Formula	Case	Method	Remark	Result
2H-WSe2 (P63/mmc) with S on 2.08% of the Se sites (6.7×10²⁰ cm⁻³)	bulk layered crystal, periodic array of neutral dopants, at the undoped r2SCAN+rVV10 lattice, no spin-orbit coupling	LAK on r2SCAN+rVV10 geometries	not checked against measurements	doped-to-undoped conduction band velocity ratio at the filling level for one electron per dopant, corrected for supercell band folding 0.99; retained spectral weight (unfolded conduction band, at the level for 1 electron/dopant) 100 %; S character of the conduction band at the Fermi level corresponding to one electron per dopant 0.4 %; contribution of the replaced host atom to the conduction band before doping, at the Fermi level for one electron per dopant 0.5 %
crystalline BAs (F-43m) containing 3.12 Cd_B impurities per hundred B sites (1.1×10²¹ cm⁻³)	neutral dopants arranged periodically, fixed undoped r2SCAN cell, without spin-orbit interaction	TASK on r2SCAN geometries	not checked against measurements; the mass is rough, as the band is strongly mixed	Fermi velocity relative to that of the undoped band, corrected for supercell zone folding 0.89
Zn2SnO4 (P4122) with a 3.12% Ga fraction on the Zn sublattice (7.7×10²⁰ cm⁻³)	r2SCAN cell dimensions of the dopant-free crystal, periodic neutral dopants on 6-coordinate sites with O ligands, local point group 2, spin-orbit effects excluded	TASK on r2SCAN geometries	not checked against measurements; another form is close in energy, and other methods may prefer it	Fermi velocity relative to that of the undoped band, corrected for supercell zone folding 1; fraction of spectral weight remaining in the unfolded band at the Fermi surface (FS) 99 %; Ga contribution to the band at the Fermi level 1.2 %; band weight on replaced host atom (undoped, at FS) 0.5 %
crystalline ZnTe (F-43m) containing 6.25 Sb_Te impurities per hundred Te sites (1.1×10²¹ cm⁻³)	neutral dopants in a periodic supercell, lattice constants fixed at the undoped r2SCAN+rVV10 values, without SOC	HSE06 on r2SCAN geometries	not checked against measurements; the mass is rough, as the band is strongly mixed	Fermi velocity relative to that of the undoped band, corrected for supercell zone folding 1.04
germanium (space group Fd-3m) substitutionally doped with vanadium to 6.8×10²⁰ atoms/cm³ (1.56 atomic percent)	neutral dopants in a periodic supercell, undoped r2SCAN lattice parameters, without SOC, CBM taken at L	TASK on r2SCAN geometries	not checked against measurements	Fermi velocity relative to that of the undoped band, corrected for supercell zone folding 0.79; fraction of spectral weight remaining in the unfolded band at the Fermi surface (FS) 77 %; V contribution to the band at the Fermi level 12 %; band weight on replaced host atom (undoped, at FS) 1.6 %
α-Ga2O3 (R-3c) doped with Ge on 6.25% of the Ga sites (2.6×10²¹ cm⁻³)	neutral dopants arranged periodically, fixed undoped r2SCAN cell, without spin-orbit interaction	r²SCAN	not checked against measurements	Fermi velocity relative to that of the undoped band, corrected for supercell zone folding 0.99; fraction of spectral weight remaining in the unfolded band at the Fermi surface (FS) 84 %; Ge contribution to the band at the Fermi level 14 %; band weight on replaced host atom (undoped, at FS) 3.2 %
B-site-doped BAs (F-43m) with 5.7×10²⁰ Zn atoms per cm³ (1.56% of that sublattice)	neutral dopants arranged periodically, fixed undoped r2SCAN cell, without spin-orbit interaction	HSE06 on r2SCAN geometries	not checked against measurements	Fermi velocity relative to that of the undoped band, corrected for supercell zone folding 0.90; fraction of spectral weight remaining in the unfolded band at the Fermi surface (FS) 73 %; Zn contribution to the band at the Fermi level 5.5 %; band weight on replaced host atom (undoped, at FS) 0.7 %
P4̅m2 InAlP2 with C at 1.4×10²¹ cm⁻³ on 6.25% of P sites	ordered alloy, periodically repeated neutral dopants, lattice constants fixed at the undoped r2SCAN values, no SOC	LAK on r2SCAN geometries	not checked against measurements	Fermi velocity relative to that of the undoped band, corrected for supercell zone folding 0.97; fraction of spectral weight remaining in the unfolded band at the Fermi surface (FS) 98 %; C contribution to the band at the Fermi level 5.6 %; band weight on replaced host atom (undoped, at FS) 4.8 %
anatase TiO2 (I41/amd) with Ce on 3.12% of the Ti sites (9.1×10²⁰ cm⁻³)	periodic array of neutral dopants, at the undoped r2SCAN lattice, no spin-orbit coupling	LAK on r2SCAN geometries	not checked against measurements	doped-to-undoped conduction band velocity ratio at the filling level for one electron per dopant, corrected for supercell band folding 0.81; retained spectral weight (unfolded conduction band, at the level for 1 electron/dopant) 75 %; Ce character of the conduction band at the Fermi level corresponding to one electron per dopant 14 %; contribution of the replaced host atom to the conduction band before doping, at the Fermi level for one electron per dopant 3.0 %
7.6×10²⁰ cm⁻³ V-doped SiC (polytype 3C, F-43m, Si-site dopant fraction 1.56%)	neutral impurities periodically arranged on sites of -42m symmetry, undoped crystal's r2SCAN cell dimensions, no spin-orbit interaction	LAK on r2SCAN geometries	not checked against measurements; another form is close in energy, and other methods may prefer it	doped-to-undoped conduction band velocity ratio at the filling level for one electron per dopant, corrected for supercell band folding 0.84; retained spectral weight (unfolded conduction band, at the level for 1 electron/dopant) 82 %; V character of the conduction band at the Fermi level corresponding to one electron per dopant 18 %; contribution of the replaced host atom to the conduction band before doping, at the Fermi level for one electron per dopant 1.2 %
α-Ga2O3 (R-3c) doped with W on 3.12% of the Ga sites (1.3×10²¹ cm⁻³)	neutral dopant array, unrelaxed cell (undoped r2SCAN lattice), site symmetry 3, SOC off	r²SCAN	not checked against measurements	doped-to-undoped conduction band velocity ratio at the filling level for one electron per dopant, corrected for supercell band folding 0.99; retained spectral weight (unfolded conduction band, at the level for 1 electron/dopant) 97 %; W character of the conduction band at the Fermi level corresponding to one electron per dopant 0.9 %; contribution of the replaced host atom to the conduction band before doping, at the Fermi level for one electron per dopant 1.6 %
Ce-doped Zn2SnO4 (P4122), 25% Ce_Sn, 3.1×10²¹ cm⁻³	neutral dopants arranged periodically, fixed undoped r2SCAN cell, without spin-orbit interaction	LAK on r2SCAN geometries	not checked against measurements	doped-to-undoped conduction band velocity ratio at the filling level for one electron per dopant, corrected for supercell band folding 1.06; retained spectral weight (unfolded conduction band, at the level for 1 electron/dopant) 82 %; Ce character of the conduction band at the Fermi level corresponding to one electron per dopant 2.3 %; contribution of the replaced host atom to the conduction band before doping, at the Fermi level for one electron per dopant 5.7 %
Al-doped Zn2SnO4 (P4122), 6.25% Al_Zn, 1.5×10²¹ cm⁻³	r2SCAN cell dimensions of the dopant-free crystal, periodic neutral dopants on 6-coordinate sites with O ligands, local point group 2, spin-orbit effects excluded	HSE06 on r2SCAN geometries	not checked against measurements	Fermi velocity relative to that of the undoped band, corrected for supercell zone folding 1.01; fraction of spectral weight remaining in the unfolded band at the Fermi surface (FS) 99 %; Al contribution to the band at the Fermi level 0.6 %; band weight on replaced host atom (undoped, at FS) 1.1 %
iodine-doped SnO2 (P42/mnm) with [I_O] = 5.7×10²⁰ cm⁻³ (1.04% of that sublattice)	neutral dopant array, unrelaxed cell (undoped r2SCAN lattice), site symmetry m, SOC off	TASK on r2SCAN geometries	not checked against measurements; another form is close in energy, and other methods may prefer it	Fermi velocity relative to that of the undoped band, corrected for supercell zone folding 0.98; fraction of spectral weight remaining in the unfolded band at the Fermi surface (FS) 95 %; I contribution to the band at the Fermi level 1.3 %; band weight on replaced host atom (undoped, at FS) 0.5 %
crystalline BP (F-43m) containing 3.12 Sn_B impurities per hundred B sites (1.3×10²¹ cm⁻³)	neutral dopants arranged periodically, fixed undoped r2SCAN cell, without spin-orbit interaction	LAK on r2SCAN geometries	not checked against measurements	Fermi velocity relative to that of the undoped band, corrected for supercell zone folding 1; fraction of spectral weight remaining in the unfolded band at the Fermi surface (FS) 79 %; Sn contribution to the band at the Fermi level 6.6 %; band weight on replaced host atom (undoped, at FS) 1.2 %